HSE run on tetragonal As4 Mg1 [P41212, #92] finished: computed VBM–CBM gap = 1.4 eV